We ran DLPNO-CCSD(T)/CBS//B3LYP-D4 plus ωB97M-V/SMD solvation on hydrolytic cleavage of the silicon–oxygen bond of the SiO₂ model compound SiF₃-OSi(OH)₃ by H₃O⁺ in aqueous acid (1 extra explicit H2O, 1 M etchant, associative mechanism) (remark: this method missed its lab check; with so few waters the separated reactants lie too high, so the etchant seems too reactive) and found that its Gibbs energy of the reactant complex relative to the separated reactants (25 °C) is 30.5 kJ/mol, its Gibbs energy of the first transition state relative to the separated reactants (Si-O forms, 25 °C) is 59.3 kJ/mol, its Gibbs energy of the first intermediate relative to the separated reactants (adduct, 25 °C) is 60.1 kJ/mol, its Gibbs energy of the second transition state relative to the separated reactants (2 H transfers, 25 °C) is 111.2 kJ/mol, its Gibbs energy of the second intermediate relative to the separated reactants (adduct, 25 °C) is 80.8 kJ/mol and its Gibbs energy of the third transition state relative to the separated reactants (Si-O breaks, 25 °C) is 81.2 kJ/mol.
When the hydrolysis of the Si-Si bond in Si(OH)₃-Si(SiH₃)₃ (a cluster model of silicon) in aqueous solution (associative reaction in pure water with 3 more waters included explicitly) is calculated with PBE0-D3(BJ)/SMD//B3LYP-D4 (remark: this method missed its lab check), the Gibbs energy of the reactant complex relative to the separated reactants (25 °C) is 2.9 kJ/mol, the Gibbs energy of the first intermediate relative to the separated reactants (adduct, 25 °C) is 59.5 kJ/mol, the Gibbs energy of the second transition state relative to the separated reactants (Si-Si breaks and H transfer, 25 °C) is 65.4 kJ/mol, the Gibbs energy of the second intermediate relative to the separated reactants (with the bond broken and a new group on the center, 25 °C) is 34.5 kJ/mol, the Gibbs energy of the third transition state relative to the separated reactants (2 H transfers, 25 °C) is 38.7 kJ/mol and the Gibbs energy of the product complex relative to the separated reactants (25 °C) is -62.8 kJ/mol.
When aqueous Si-N scission of Si(NH₂)₂(OH)-NH₂ (SiN cluster model) by 2 HF (3 additional explicit water molecules, 1 M preassociated etchant, associative pathway) is calculated with PBE0-D3(BJ)/SMD//B3LYP-D4 (remark: this method missed its lab check), the Gibbs energy of the reactant complex relative to the separated reactants (25 °C) is -21.1 kJ/mol, the Gibbs energy of the first transition state relative to the separated reactants (Si-F forms, 25 °C) is -0.1 kJ/mol, the Gibbs energy of the first intermediate relative to the separated reactants (adduct, 25 °C) is -52.6 kJ/mol, the Gibbs energy of the second transition state relative to the separated reactants (H transfer, 25 °C) is -46.2 kJ/mol, the Gibbs energy of the second intermediate relative to the separated reactants (adduct, 25 °C) is -92.8 kJ/mol and the Gibbs energy of the third transition state relative to the separated reactants (Si-N breaks, 25 °C) is -46.3 kJ/mol.
When neutral aqueous hydrolysis of Hf(OH)₃–OHf(OH)₃ (a cluster mimicking HfO₂) at the Hf–O bond (1 further explicit water, in pure water, hydrolysis) is calculated with LC-ωPBE-D3(BJ)/SMD//B3LYP-D4 (remark: this method missed its lab check; includes the metal's uptake of water; the metal may hold too few waters; forms with a further bridge, which can be much lower, were left out), the Gibbs energy of the reactant complex relative to the separated reactants (25 °C) is -34.2 kJ/mol, the Gibbs energy of the transition state relative to the separated reactants (Hf-O breaks, 25 °C) is 11.8 kJ/mol and the Gibbs energy of the product complex relative to the separated reactants (25 °C) is 8.7 kJ/mol.
We ran ωB97M-V/SMD//B3LYP-D4 on the aqueous oxidation of the Si-C bond of Si(OH)F₂-CH₃ (a cluster model of a low-k organosilicate) by HO₂⁻ (3 extra explicit H2O, [etchant] = 1 M, multistep oxidation pathway) (remark: this method missed its lab check) and found that its Gibbs energy of the reactant complex relative to the separated reactants (25 °C) is -19.3 kJ/mol, its Gibbs energy of the first transition state relative to the separated reactants (Si-O forms, 25 °C) is 23.0 kJ/mol, its Gibbs energy of the intermediate relative to the separated reactants (adduct, 25 °C) is -10.6 kJ/mol and its Gibbs energy of the product complex relative to the separated reactants (25 °C) is -365.5 kJ/mol.
When the oxidation of SiHF₂-SiH₃ (a cluster analogue of silicon) at its Si-Si linkage by H₂O₂ plus HF in aqueous media (3 extra waters included explicitly, relative to the preassociated etchant at 1 M, multistep oxidation path) is calculated with ωB97M-V/SMD//B3LYP-D4 (remark: this method missed its lab check), the Gibbs energy of the reactant complex relative to the separated reactants (25 °C) is 19.3 kJ/mol, the Gibbs energy of the intermediate relative to the separated reactants (adduct, 25 °C) is 36.1 kJ/mol, the Gibbs energy of the second transition state relative to the separated reactants (2 Si-O bonds form, Si-Si breaks and O-O breaks, 25 °C) is 58.2 kJ/mol and the Gibbs energy of the product complex relative to the separated reactants (25 °C) is -552.8 kJ/mol.
When the combined attack of H₃PO₄(aq) and H₃O⁺(aq) that cleaves the Si–N bond in silicon nitride modeled as the cluster Si(NHSiH₃)₃-NH₂ (3 additional explicit water molecules, 1 M preassociated etchant, associative pathway) is calculated with LC-ωPBE-D3(BJ)/SMD//B3LYP-D4 (remark: this method missed its lab check), the Gibbs energy of the reactant complex relative to the separated reactants (25 °C) is -18.1 kJ/mol, the Gibbs energy of the first transition state relative to the separated reactants (Si-O forms, 25 °C) is -9.7 kJ/mol, the Gibbs energy of the first intermediate relative to the separated reactants (adduct, 25 °C) is -25.2 kJ/mol, the Gibbs energy of the second transition state relative to the separated reactants (H transfer, 25 °C) is -28.2 kJ/mol, the Gibbs energy of the second intermediate relative to the separated reactants (adduct, 25 °C) is -52.2 kJ/mol and the Gibbs energy of the third transition state relative to the separated reactants (Si-N breaks, 25 °C) is -32.9 kJ/mol.
We ran ωB97M-V/C-PCM//B3LYP-D4 on the aqueous cleavage of the Si-O bond of Si(CH₂CH₂CF₃)(CH₃)₂-OSiH₃ (a cluster model of a silylated oxide or low-k film) by F⁻ (associative pathway, 3 additional explicit waters, etchant concentration 1 mol/L) (remark: this method missed its lab check) and found that its Gibbs energy of the reactant complex relative to the separated reactants (25 °C) is 46.3 kJ/mol, its Gibbs energy of the first transition state relative to the separated reactants (Si-F forms, 25 °C) is 81.3 kJ/mol, its Gibbs energy of the intermediate relative to the separated reactants (adduct, 25 °C) is 71.3 kJ/mol, its Gibbs energy of the second transition state relative to the separated reactants (Si-O breaks, 25 °C) is 81.3 kJ/mol and its Gibbs energy of the product complex relative to the separated reactants (25 °C) is 62.7 kJ/mol.
We ran ωB97M-V/SMD//B3LYP-D4 on the aqueous oxidation of the Si-Ge bond of Si(GeH3)3-GeH3 (a cluster model of SiGe) by H2O2 with NH3 (3 further explicit waters, etchant at 1 mol/L, its parts already together, multistep oxidation) (remark: this method missed its lab check) and found that its Gibbs energy of the reactant complex relative to the separated reactants (25 °C) is 26.9 kJ/mol, its Gibbs energy of the first transition state relative to the separated reactants (Si-O forms, 25 °C) is 65.1 kJ/mol, its Gibbs energy of the intermediate relative to the separated reactants (adduct, 25 °C) is 59.0 kJ/mol, its Gibbs energy of the second transition state relative to the separated reactants (Ge-O forms, Si-Ge breaks and O-O breaks, 25 °C) is 99.3 kJ/mol and its Gibbs energy of the product complex relative to the separated reactants (25 °C) is -370.4 kJ/mol.
We ran LC-ωPBE-D3(BJ)/SMD//B3LYP-D4 on the aqueous cleavage of the Si-H bond of SiH-H on an edge of a ten-atom cage cut from silicon and capped with H, as on a (100) face (a cluster model of silicon) by F⁻ with NH4⁺ (extra explicit H2O: 3, etchant: 1 mol/L, preassociated, pathway: direct, no adduct) (remark: this method missed its lab check) and found that its Gibbs energy of the reactant complex relative to the separated reactants (25 °C) is 24.9 kJ/mol, its Gibbs energy of the transition state relative to the separated reactants (Si-F forms, Si-H breaks and H transfer, 25 °C) is 100.2 kJ/mol and its Gibbs energy of the product complex relative to the separated reactants (25 °C) is -3.1 kJ/mol.
When the aqueous cleavage of the Ti-N bond of TiF3-NHTi(OH)3 (a cluster model of the oxidised surface of a nitride of Ti) by H2O2 (keeping its O-O bond) (3 further explicit waters, etchant at 1 mol/L, a path on which the metal first binds the new group) is calculated with r2SCAN-D4/SMD//B3LYP-D4 (remark: this method missed its lab check; includes the metal's uptake of water; the metal may hold too few waters; forms with a further bridge, which can be much lower, were left out), the Gibbs energy of the reactant complex relative to the separated reactants (25 °C) is -86.6 kJ/mol, the Gibbs energy of the first transition state relative to the separated reactants (Ti-O forms, 25 °C) is -57.7 kJ/mol, the Gibbs energy of the first intermediate relative to the separated reactants (with the bond whole and a new group other than water on the metal, 25 °C) is -75.1 kJ/mol, the Gibbs energy of the second transition state relative to the separated reactants (H transfer, 25 °C) is -82.8 kJ/mol, the Gibbs energy of the second intermediate relative to the separated reactants (with the bond whole and a new group other than water on the metal, 25 °C) is -94.7 kJ/mol and the Gibbs energy of the third transition state relative to the separated reactants (H transfer, 25 °C) is -93.6 kJ/mol.
When the aqueous cleavage of the Si-O bond of Si(SiH3)3-OH (a cluster model of silicon) by F⁻ (associative pathway, 3 additional explicit waters, etchant concentration 1 mol/L) is calculated with DLPNO-CCSD(T)/CBS//B3LYP-D4 plus ωB97M-V/SMD solvation (remark: this method missed its lab check), the Gibbs energy of the reactant complex relative to the separated reactants (25 °C) is 19.5 kJ/mol and the Gibbs energy of the product complex relative to the separated reactants (25 °C) is 93.7 kJ/mol.